First-principles data

[HSE06] orthorhombic SrCuO2 (Cmcm, no. 63), palladium substituting for copper (Pd_Cu), substituted fraction x = 1/8: DOS near E_F (about ±0.4 eV) = 0.130 states/eV per atom
[r²SCAN] CaPdBi, (110) film, about 7 Å thick, with Y for the outermost Ca (remark: doubtful): DOS near E_F (about ±0.2 eV) = 0.714 states/eV per atom
[HSE12] AlB2-type YB2 (P6/mmm), (10-11) surface, 6.8 Å film: computed E_gap = 0.00 eV; vs experiment: bulk YB2 (P6/mmm): band gap = 0 eV (metallic, no gap)
[optB86b-vdW] trigonal Rh2Pt (0001) (P-3m1, no. 164), 13.2 Å thick film: E_surf = 2.72 J m-2
[r2SCAN+SOC] RuSn2 (I4/mcm), (100) surface, 9.5 Å film: DOS near E_F (about ±0.2 eV) = 0.734 states/eV per atom
[r²SCAN] monoclinic SrCuBiS3 (P2_1/m, no. 11) (remark: doubtful): m_e* = 0.51 m₀
[PBEsol] tetragonal ZrTaC2 (0 0 1) (P4/nmm, no. 129), 9.1 Å thick film: work function Φ = 3.34 eV
[r2SCAN+rVV10] triclinic W3Co2Rh (P-1, no. 2): DOS near E_F (about ±0.4 eV) = 0.802 states/eV per atom
[HSE06] tetragonal Ru4Zn2SnGe (P4/mmm, no. 123), lead substituting for tin (Pb_Sn), substituted fraction x = 1/4: DOS near E_F (about ±0.4 eV) = 0.715 states/eV per atom
[r2SCAN+rVV10] tetragonal Cs3FeBr5 (I4/mcm, no. 140), tellurium substituting for bromine (Te_Br) (next to 1 Fe), substituted fraction x = 1/20: ΔE_sub = 2.05 eV
[r2SCAN+D3(BJ)] CdHg2S3 (Cc), Se substituting for S (site 3 of 3), 1 in 18: ΔE_sub = 0.13 eV
[r2SCAN+rVV10] monoclinic InGa2AlO6 (1 1 0) (C2/c, no. 15), 13.0 Å thick film: EA = 4.38 eV